Calculations on zinc-blende SiC (3C, F-43m) with 3.12% P substitution on the C sublattice (1.5×10²¹ dopants/cm³) (periodic array of neutral dopants, at the undoped r2SCAN lattice, no spin-orbit coupling) with HSE06 on r²SCAN geometries (remark: not checked against measurements) yield a Fermi level relative to the conduction band minimum of 0.625 eV.